DFT results

According to RPBE, the (111) facet of BeAlB [F-43m] has an adsorption energy of OH by RPBE of -1.48 eV.